| Compound | Symmetry | Method | Remark | Bulk modulus B0 [GPa] |
|---|---|---|---|---|
| WReS4 | P-1 | rVV10 | - | 55 |
| Co4IrPtCu4Al6 | Fmm2 | PET-OMat-S (machine-learned potential) | - | 164 |
| Hf6VCN6 | I4/mmm | PET-OMAD-S (machine-learned potential) | - | 253 |
| LaYP2 | R-3m | MACE-MPA-0 (machine-learned potential) | - | 77 |
| Li3AgPb4Te4F4 | I-42m | PET-MAD-S 1.6 (machine-learned potential) | - | 45 |
| Nb4Co4SiGe3 | P-43m | MACE-MPA-0 (machine-learned potential) | - | 196 |
| Zr2Nb2BiSb | Cmcm | DFT (PBEsol) | - | 129 |
| LaAg3Zn2 | P63/mmc | PET-OMAD-S (machine-learned potential) | - | 75 |
| LaYAg2 | Fm-3m | DFT (PBEsol) | - | 65 |
| K3Ag3As2 | R-3m | PET-OMat-S (machine-learned potential) | - | 22 |
| Sc4AsP2Se | P4/mmm | HSE06 hybrid DFT | - | 100 |
| MnPtSe4 | P2/m | r2SCAN+rVV10 | - | 34 |
| Sr3Al2Sn4 | C2/m | MACE-MPA-0 (machine-learned potential) | - | 37 |
| Mn2Fe2Co | R-3m | MACE-MPA-0 (machine-learned potential) | - | 159 |
| HfTi6Sn4 | R-3m | PET-OMat-S (machine-learned potential) | - | 108 |
| Ba4Te3Se | Im-3m | PET-OMAD-S (machine-learned potential) | - | 35 |
| Sc4C2SSe | P-6m2 | MACE-MPA-0 (machine-learned potential) | - | 127 |
| Co8N | Fm-3m | DFT (PBEsol) | - | 249 |
| Co3PtAl4 | Im-3m | r2SCAN meta-GGA | - | 180 |
| Sc2SbTe | R3m | PET-OMat-S (machine-learned potential) | - | 62 |
| CsRbCdNiF6 | F-43m | DFT (PBEsol) | not the ground state | 72 |
| Cd4SSe2Te | I-42m | DFT (PBEsol) | - | 51 |
| Ga8Al2AsPSb8 | Cm | PET-OMat-S (machine-learned potential) | - | 48 |
| Ni7PtSn8 | P-3m1 | DFT (PBEsol) | - | 131 |